First-principles data

| formula | space group | theory | result |
|---|---|---|---|
| Th4Si3S | I4/mmm | r2SCAN | EFG tensor eigenvalue V_zz for S -0.03 ×10²¹ V/m² |
| (N2H5)4(P4O12) | P-1 | r2SCAN+rVV10 | elastic tensor component C44 12.0 GPa; elastic tensor component C55 14.7 GPa; elastic tensor component C66 8.7 GPa; elastic tensor component C14 0.1 GPa; elastic tensor component C15 -11.2 GPa; elastic tensor component C16 -6.7 GPa |